Simulation summary

Q: What does transition-state theory on r²SCAN+rVV10 give for the reaction Ru(EtCp)2 → C14H17Ru* + H* (by C-H scission; Ru(EtCp)2 = bis(ethylcyclopentadienyl)ruthenium) at a full inhibitor layer of 1,2-ethanedithiol (bound by ethanedithiol → C2H5S2* + ½ H2; 3.2 per nm²) on Ru(0001) (clean surface) (surface cell area 1.57 nm², p = 10 Pa) (remark: not checked against measurements; assumes that the H is carried off; other bonds change too; the inhibitors move aside, over an unknown barrier; with estimated vibrations)?
A: The common logarithm of the net per-site reaction rate in s⁻¹ at 150 °C, competition from other reactions ignored is -3.8, the common logarithm of the net per-site reaction rate in s⁻¹ at 250 °C, competition from other reactions ignored is -3.4 and the common logarithm of the net per-site reaction rate in s⁻¹ at 350 °C, competition from other reactions ignored is -3.0.

Task: estimate the transition-state theory on rev-vdW-DF2//r²SCAN+rVV10 result for the reaction Mo(NtBu)2(NMe2)2 → Mo(NtBu)2(NMe2)* + NMe2* (Mo(NtBu)2(NMe2)2 = bis(tert-butylimido)bis(dimethylamido)molybdenum) at a full inhibitor layer of ethanol (bound by EtOH → C2H5O* + ½ H2; 6.7 per nm²), less one molecule per cell, on W(110) (clean surface) (surface cell area 1.48 nm², p = 10 Pa) (remark: not checked against measurements; a product has no bond to the surface, and might desorb; its electronic state is in doubt; the product can fall back, so it assumes a further step that takes 1 s; the reference layer relaxed to a lower form; with estimated vibrations).
Answer: common logarithm of the net per-site reaction rate in s⁻¹ at 150 °C, competition from other reactions ignored -34.6, common logarithm of the net per-site reaction rate in s⁻¹ at 250 °C, competition from other reactions ignored -29.3 and common logarithm of the net per-site reaction rate in s⁻¹ at 350 °C, competition from other reactions ignored -26.6

Q: What does transition-state theory on ωB97M-V//r²SCAN+rVV10 give for the reaction [C8H17O3P]H* + Ru(EtCp)2 → [C8H17O3P]Ru(EtCp)* + EtCpH (Ru(EtCp)2 = bis(ethylcyclopentadienyl)ruthenium) at a full inhibitor layer of octylphosphonic acid (bound by OctPO3H2 + OH* → PC8H18O3* + H2O; 0.7 per nm²) on methylated amorphous SiO2 as a model for SiOCH, with 2.8 Si–CH3 nm⁻² and 1.4 OH nm⁻² (surface cell area 1.45 nm², p = 10 Pa) (remark: not checked against measurements; an unconfirmed saddle; one patch of a glass that a learned potential made; the product can fall back, so it assumes a further step that takes 1 s; the separated products may be too high; the slab may have a lower form; with estimated vibrations)?
A: The common logarithm of the net per-site reaction rate in s⁻¹ at 150 °C, competition from other reactions ignored is -19.5, the common logarithm of the net per-site reaction rate in s⁻¹ at 250 °C, competition from other reactions ignored is -15.6 and the common logarithm of the net per-site reaction rate in s⁻¹ at 350 °C, competition from other reactions ignored is -13.2.

Q: What does transition-state theory on r²SCAN+rVV10 give for the reaction Ru(tmm)(CO)3 → Ru(tmm)(CO)2* + CO* (Ru(tmm)(CO)3 = tricarbonyl(trimethylenemethane)ruthenium) at a full inhibitor layer of 3-hexyne (bound by hexyne → C6H9* + H*; 2.6 per nm²), less one molecule per cell, on clean C54-TiSi2(001) (surface cell area 1.57 nm², p = 10 Pa) (remark: not checked against measurements; other bonds change too; the product can fall back, so it assumes a further step that takes 1 s; the slab has a lower form; with estimated vibrations)?
A: The common logarithm of the net per-site reaction rate in s⁻¹ at 150 °C, competition from other reactions ignored is 2.3, the common logarithm of the net per-site reaction rate in s⁻¹ at 250 °C, competition from other reactions ignored is -1.1 and the common logarithm of the net per-site reaction rate in s⁻¹ at 350 °C, competition from other reactions ignored is -3.3.

Q: What does transition-state theory on r²SCAN+rVV10 give for the reaction [C5H9O2]* + HfCp(NMe2)3 → NMe2* + [C5H9O2]Hf(C5H5)(NMe2)2 (HfCp(NMe2)3 = (cyclopentadienyl)tris(dimethylamido)hafnium) at a full inhibitor layer of pivalic acid (bound by tBuCOOH + NH2* → C5H9O2* + NH3; 3.4 per nm²) on amorphous Si3N4 with 4.3 NH2 and 4.3 NH per nm² (1.16 nm² cell, gas at 10 Pa) (remark: not checked against measurements; from a constrained structure, not a true saddle; its edge-sharing tetrahedra may be unusually reactive; one patch of a glass that a learned potential made; other bonds change too; the final products' energy is unknown; the slab has a lower form; with estimated vibrations)?
A: The common logarithm of the net per-site reaction rate in s⁻¹ at 150 °C, competition from other reactions ignored is -73.7, the common logarithm of the net per-site reaction rate in s⁻¹ at 250 °C, competition from other reactions ignored is -60.4 and the common logarithm of the net per-site reaction rate in s⁻¹ at 350 °C, competition from other reactions ignored is -51.4.

Q: What does transition-state theory on optB88-vdW//r²SCAN+rVV10 give for the reaction MoOF4 → MoOF3* + F* at a full inhibitor layer of bis(dimethylamino)dimethylsilane (bound by SiMe2(NMe2)2 → SiC4H12N* + C2H6N*; 1.1 per nm²) on clean TiN(100) surface (surface cell area 1.78 nm², p = 10 Pa) (remark: not checked against measurements; its electronic state is in doubt; the product can fall back, so it assumes a further step that takes 1 s; with estimated vibrations)?
A: The common logarithm of the net per-site reaction rate in s⁻¹ at 250 °C, competition from other reactions ignored is -2.8, the common logarithm of the net per-site reaction rate in s⁻¹ at 400 °C, competition from other reactions ignored is -2.1 and the common logarithm of the net per-site reaction rate in s⁻¹ at 550 °C, competition from other reactions ignored is -1.7.

Q: What does transition-state theory on ωB97M-V//r²SCAN+rVV10 give for the reaction [C3H7O]* + HfCp(NMe2)3 → NMe2* + [C3H7O]Hf(C5H5)(NMe2)2 (HfCp(NMe2)3 = (cyclopentadienyl)tris(dimethylamido)hafnium) at a full inhibitor layer of isopropanol (bound by iPrOH + OH* → C3H7O* + H2O; 5.0 per nm²) on OH-terminated amorphous HfO2 (6.7 OH nm⁻²) (surface cell area 1.19 nm², p = 10 Pa) (remark: not checked against measurements; from a constrained structure, not a true saddle; one patch of a glass that a learned potential made; the final products' energy is unknown; with estimated vibrations)?
A: The common logarithm of the net per-site reaction rate in s⁻¹ at 150 °C, competition from other reactions ignored is -53.8, the common logarithm of the net per-site reaction rate in s⁻¹ at 250 °C, competition from other reactions ignored is -44.9 and the common logarithm of the net per-site reaction rate in s⁻¹ at 350 °C, competition from other reactions ignored is -38.8.

Task: estimate the transition-state theory on rev-vdW-DF2//r²SCAN+rVV10 result for the reaction Mo(PhEt)2 → C16H19Mo* + H* (by C-H scission; Mo(PhEt)2 = bis(ethylbenzene)molybdenum) at a full inhibitor layer of (dimethylamino)trimethylsilane (bound by SiMe3(NMe2) → SiC5H14N* + ½ H2; 2.0 per nm²) on bare Mo(110) (1.54 nm² cell, gas at 10 Pa) (remark: not checked against measurements; a structure isn't fully relaxed; an unconfirmed saddle; assumes that the H is carried off; with estimated vibrations).
Answer: common logarithm of the net per-site reaction rate in s⁻¹ at 150 °C, competition from other reactions ignored -7.5, common logarithm of the net per-site reaction rate in s⁻¹ at 250 °C, competition from other reactions ignored -6.5 and common logarithm of the net per-site reaction rate in s⁻¹ at 350 °C, competition from other reactions ignored -5.7

Q: What does transition-state theory on optB88-vdW//r²SCAN+rVV10 give for the reaction [C4H10O3P]* + Ru(tmm)(CO)3 → [C4H10O3P]Ru(tmm)(CO)2* + CO (Ru(tmm)(CO)3 = tricarbonyl(trimethylenemethane)ruthenium) at a full inhibitor layer of butylphosphonic acid (bound by BuPO3H2 + OH* → PC4H10O3* + H2O; 5.6 per nm²), less one molecule per cell, on Cu2O(100) with 5.6 bridging OH/nm² (model of native copper oxide) (surface cell area 1.43 nm², p = 10 Pa) (remark: not checked against measurements; from a constrained structure, not a true saddle; other bonds change too; the final products' energy is unknown; the reference layer relaxed to a lower form; with estimated vibrations)?
A: The common logarithm of the net per-site reaction rate in s⁻¹ at 150 °C, competition from other reactions ignored is -47.9, the common logarithm of the net per-site reaction rate in s⁻¹ at 250 °C, competition from other reactions ignored is -39.0 and the common logarithm of the net per-site reaction rate in s⁻¹ at 350 °C, competition from other reactions ignored is -32.9.

Q: What does transition-state theory on r²SCAN+rVV10 give for the reaction C3H7O* + H* → iPrOH at a full inhibitor layer of isopropanol (bound by iPrOH + OH* → C3H7O* + H2O; 3.6 per nm²) on OH-terminated amorphous Al2O3 (7.2 OH nm⁻²) (1.11 nm² periodic slab model) (remark: this method missed its lab check on layers' densities and losses; one patch of a glass that a learned potential made; the slab has a lower form)?
A: The common logarithm of the net per-site reaction rate in s⁻¹ at 150 °C, competition from other reactions ignored is 2.4, the common logarithm of the net per-site reaction rate in s⁻¹ at 250 °C, competition from other reactions ignored is 5.0, the common logarithm of the net per-site reaction rate in s⁻¹ at 350 °C, competition from other reactions ignored is 6.4 and the common logarithm of the net per-site reaction rate in s⁻¹ at 450 °C, competition from other reactions ignored is 7.3.

Task: estimate the transition-state theory on HSE06-D3(BJ)//r²SCAN+rVV10 result for the reaction O-H* + Hf(NMe2)4 → O-Hf(NMe2)3* + HNMe2 (Hf(NMe2)4 = tetrakis(dimethylamido)hafnium) at a full inhibitor layer of pyridine (bound by pyridine + H* → C5H6N*; 1.4 per nm²), less one molecule per cell, on OH-terminated amorphous TiO2 (4.1 OH nm⁻²) (surface cell area 1.46 nm², p = 10 Pa) (remark: not checked against measurements; from a constrained structure, not a true saddle; one patch of a glass that a learned potential made; with estimated vibrations).
Answer: common logarithm of the net per-site reaction rate in s⁻¹ at 150 °C, competition from other reactions ignored 4.1, common logarithm of the net per-site reaction rate in s⁻¹ at 250 °C, competition from other reactions ignored 4.1 and common logarithm of the net per-site reaction rate in s⁻¹ at 350 °C, competition from other reactions ignored 4.0

Task: estimate the transition-state theory on optB88-vdW//r²SCAN+rVV10 result for the reaction OH* + AcOH → OAc* + H2O (AcOH = acetic acid) on amorphous WO3 with an OH density of 4.1 nm⁻², as a model of native W oxide (surface cell area 1.46 nm², p = 10 Pa) (remark: r2SCAN+rVV10 missed its lab check on sticking probabilities; from a constrained structure, not a true saddle; one patch of a glass that a learned potential made; with estimated vibrations).
Answer: common logarithm of the net per-site reaction rate in s⁻¹ at 150 °C, competition from other reactions ignored -0.6, common logarithm of the net per-site reaction rate in s⁻¹ at 250 °C, competition from other reactions ignored -0.1, common logarithm of the net per-site reaction rate in s⁻¹ at 350 °C, competition from other reactions ignored 0.0 and common logarithm of the net per-site reaction rate in s⁻¹ at 450 °C, competition from other reactions ignored 0.1